Ti(N(CH3)2)2Cp adsorbed on Si-terminated TiSi(210) (axes b < c < a) by rev-vdW-DF2 (remark: this method missed its lab check) => ΔE_form (ref. Ti(s), CH4(g), NH3(g), H2(g)) 5.67 eV
interstitial O in amorphous In-Ga oxide (In:Ga = 1:2), at a site where it rests at charge 0 as a peroxide ion, with O bonded to Ga at 1.95 Å, In at 2.25 Å, and O bonded to Ga at 1.97 Å, In at 2.30 Å, Fermi level at the conduction band minimum, against ½O2 by HSE06 hybrid DFT (remark: a learned potential made the glass; not checked against measurements, and a related check on crystals missed; one site in one model; includes a lasting rearrangement of the glass) => defect formation energy, q = -2 -1.44 eV
adsorbed AlH(N(CH3)3) on Mo(110) by RPBE//rev-vdW-DF2 (remark: the same calculation in rev-vdW-DF2 missed its lab check) => ΔE_form (ref. Al(s), CH4(g), NH3(g), H2(g)) 1.58 eV
SiHCl2 on Ni/Si-terminated NiSi(111) with preadsorbed Cp (1.9 nm⁻²), slab area 1.54 × 10⁻¹⁴ cm² per cell by optB88-vdW//rev-vdW-DF2 (remark: the same calculation in rev-vdW-DF2 missed its lab check on clean surfaces) => E_form (ref. HCl(g), SiH4(g), H2(g)) -2.94 eV
RhCl on O-precovered Rh(211) (7.5 O/nm²), slab area 1.07 × 10⁻¹⁴ cm² per cell by optB88-vdW//rev-vdW-DF2 (remark: the same calculation in rev-vdW-DF2 missed its lab check on clean surfaces; the layer rearranges into a higher form than its reference, and a lower one may exist) => formation energy (reference species: Rh(s), HCl(g), H2(g)) -0.60 eV, change in adsorption energy relative to the clean surface (positive = weaker binding) 0.59 eV
CH on I-precovered Ru(0001) (5.9 I/nm²), slab area 1.02 × 10⁻¹⁴ cm² per cell by optB88-vdW//rev-vdW-DF2 (remark: the same calculation in rev-vdW-DF2 missed its lab check on clean surfaces) => formation energy ΔE_f with respect to gaseous CH4 and H2 0.97 eV, change in adsorption energy relative to the clean surface (positive = weaker binding) 0.48 eV
interstitial hydrogen in amorphous indium gallium zinc oxide (In:Ga:Zn = 1:1:2), site-averaged, E_F at the CBM, relative to ½H2 by HSE06 (relaxed in HSE06) (remark: a learned potential made the glass; not checked against measurements) => defect formation energy, q = +1 -0.69 eV, E_f (q = -1, hydride only at q = -1) 0.96 eV
OSiO on the mixed aluminum/cobalt-terminated CoAl (110) surface by RPBE//rev-vdW-DF2 (remark: the same calculation in rev-vdW-DF2 missed its lab check) => E_form (ref. H2O(g), SiH4(g), H2(g)) -1.51 eV
one excess H2O in molecular or dissociated (2 OH) form in a-InGaZnO (In/Ga/Zn = 5/1/3), at a site beside a void where it rests at charge 0 as two hydroxyls, with O bonded to In at 2.15 Å, In at 2.31 Å, and O bonded to Zn at 2.25 Å, In at 2.35 Å, In at 2.42 Å, Fermi level at the conduction band minimum, against water vapour by HSE06 hybrid DFT (remark: a learned potential made the glass; not checked against measurements, and a related check on crystals missed; without dispersion; one site in one model; includes a lasting rearrangement of the glass) => defect formation energy, q = 0 -1.04 eV
H* on Ir(111) with 11.6 pre-adsorbed F* per nm², slab area 1.03 × 10⁻¹⁴ cm² per cell by rev-vdW-DF2 (remark: this method missed its lab check on clean surfaces) => formation energy with H2(g) as the reference state -0.46 eV, change in adsorption energy relative to the clean surface (positive = weaker binding) 0.04 eV
SiFN(CH3)2 adsorbed on CsCl-type RuSi(110) with Ru/Si termination by optB88-vdW//rev-vdW-DF2 (remark: the same calculation in rev-vdW-DF2 missed its lab check) => formation energy referenced to gas-phase CH4, NH3, SiH4, HF and H2 -1.28 eV
Al(CH3CH(CH2)CH3)3Br(ads) on Al3Ti(110) (Al termination) by rev-vdW-DF2 (remark: this method missed its lab check) => ΔE_form (ref. Al(s), HBr(g), CH4(g), H2(g)) 5.16 eV
CH2CCHC on the mixed cobalt/silicon-terminated CoSi2 (110) surface by optB88-vdW//rev-vdW-DF2 (remark: the same calculation in rev-vdW-DF2 missed its lab check) => formation energy ΔE_f with respect to gaseous CH4 and H2 4.71 eV
COH on the Si-terminated PtSi(011) surface (axes b < a < c) by r²SCAN+rVV10//rev-vdW-DF2 (remark: the same calculation in rev-vdW-DF2 missed its lab check; the surface itself rearranges) => E_form (ref. CH4(g), H2O(g), H2(g)) 2.67 eV
O at an interstitial site in low-density amorphous InGaZnO4, ρ = 4.75 g cm⁻³, at a site where it rests at charge 0 as a peroxide ion, with O bonded to Ga at 1.86 Å, and O bonded to Zn at 1.97 Å, In at 2.14 Å, Fermi level at the conduction band minimum, against ½O2 by HSE06 (relaxed in HSE06) (remark: a learned potential made the glass; not checked against measurements, and a related check on crystals missed; one site in one model) => defect formation energy, q = 0 0.87 eV, defect formation energy, q = -1 0.27 eV, defect formation energy, q = -2 -1.04 eV
one added water molecule (whole or as two hydroxyls) in amorphous In-Zn oxide (In:Zn = 1:2), at a site beside a void where it rests at charge 0 as two hydroxyls, with O bonded to Zn at 1.99 Å, In at 2.18 Å, In at 2.36 Å, and O bonded to In at 2.20 Å, In at 2.21 Å, Zn at 2.46 Å, Fermi level at the conduction band minimum, against water vapour by r2SCAN meta-GGA (remark: a learned potential made the glass; not checked against measurements, and a related check on crystals missed; without dispersion; one site in one model) => defect formation energy, q = 0 -1.56 eV
Ti(NH3)Cl on the mixed nitrogen/titanium-terminated TiN (100) surface by RPBE//rev-vdW-DF2 (remark: the same calculation in rev-vdW-DF2 missed its lab check) => ΔE_form (ref. Ti(s), HCl(g), NH3(g), H2(g)) -0.89 eV
interstitial O in amorphous In-Ga oxide (In:Ga = 1:5), at a site where it rests at charge 0 as a peroxide ion, with O bonded to Ga at 1.96 Å, Ga at 1.98 Å, and O bonded to In at 2.06 Å, In at 2.26 Å, Fermi level at the conduction band minimum, against ½O2 by HISS (remark: a learned potential made the glass; not checked against measurements, and a related check on crystals missed; a single hole may be bound too weakly; one site in one model) => defect formation energy, q = -1 -0.33 eV
fluorine interstitial (F_i) in amorphous In-Zn oxide with In:Zn = 5:1, at a site where it rests at charge -1 as a fluoride ion, with F bonded to In at 2.29 Å, Zn at 2.30 Å, In at 2.35 Å, In at 2.65 Å, Fermi level at the conduction band minimum, against ½F2 by r2SCAN meta-GGA (remark: a learned potential made the glass; not checked against measurements; one site in one model) => defect formation energy, q = -1 -3.09 eV
Si on C's site near the interface of SiO2 on the polar faces of 4H-SiC, 5.8 Å into the 4H-SiC from interface 2, the C face, (000-1), of 4H-SiC against SiO2, at a site bonded to 4 Si, Fermi level at the VBM of 4H-SiC, against Si and graphite by r2SCAN meta-GGA (remark: one site in one model; not checked against measurements) => formation energy (q = +2) 4.50 eV, formation energy (q = +1) 4.20 eV, formation energy (q = 0) 4.31 eV
NH on the mixed aluminum/nickel-terminated NiAl (110) surface by RPBE//rev-vdW-DF2 (remark: the same calculation in rev-vdW-DF2 missed its lab check) => formation energy ΔE_f with respect to gaseous NH3 and H2 0.18 eV
F_O defect in a-In-Ga-O (In/Ga = 2/1), E_F at CBM, vs. ½F2 and ½O2, original O-site coordination: 1 Ga (1.90 Å) + 3 In (2.14, 2.20, 2.43 Å) by HISS (remark: a learned potential made the glass; not checked against measurements; one site in one model; includes a lasting rearrangement of the glass) => defect formation energy, q = -1 2.20 eV
O vacancy near the interface of monoclinic ZrO2(001) on amorphous SiO2, 1.5 Å into the monoclinic ZrO2 from interface 1, at a site bonded to 3 Zr, Fermi level at the VBM of monoclinic ZrO2, against O2 molecules by HISS (remark: one site in one model; not checked against measurements) => formation energy (q = +1) 2.38 eV, formation energy (q = 0) 7.01 eV, formation energy (q = -1) 12.51 eV, formation energy (q = -2) 18.97 eV
surface-bound SiF2CH3 on silicon-terminated NbSi2(10-12) by optB88-vdW//rev-vdW-DF2 (remark: the same calculation in rev-vdW-DF2 missed its lab check) => ΔE_f [CH4(g)/SiH4(g)/HF(g)/H2(g) reference] -3.11 eV